## hcp Co (P63/mmc)
GGA-PBEsol results
lowest optical-branch frequency at the BZ center (negative for an imaginary mode): 161.8 cm⁻¹

## Na (P63/mmc)
GGA-PBE results
lowest optical-branch frequency at the BZ center (negative for an imaginary mode): 54.83 cm⁻¹

## MgCd2ZnS4 (#156), +1.5% equibiaxial strain in (0001), other strain components zero
GGA-PBEsol results
lowest optical-branch frequency at the BZ center (negative for an imaginary mode): 36.37 cm⁻¹
average high-frequency dielectric constant: 5.616
polarization-averaged long-wavelength refractive index: 2.370

## PdAuSn8 (#21)
PET-MAD-S 1.6 (machine-learned potential) results
lowest optical-branch frequency at the BZ center (negative for an imaginary mode): 41.84 cm⁻¹

## In4Ga4P5As3 (#8)
SevenNet-l3i5 (machine-learned potential) results
lowest optical-branch frequency at the BZ center (negative for an imaginary mode): 65.68 cm⁻¹

## quartz (silica) (#154), under uniaxial strain of -1.2% in the [0001] direction
GGA-PBEsol results
lowest optical-branch frequency at the BZ center (negative for an imaginary mode): 125.2 cm⁻¹
average high-frequency dielectric constant: 2.491
lab value: unstrained SiO2 (α-quartz, P3121): electronic permittivity = 2.4

## L12 ZrRh3 (#221)
SevenNet-0 (machine-learned potential) results
lowest optical-branch frequency at the BZ center (negative for an imaginary mode): 89.92 cm⁻¹

## hexagonal-diamond germanium
GFN1-xTB (tight binding) results
lowest optical-branch frequency at the BZ center (negative for an imaginary mode): 48.40 cm⁻¹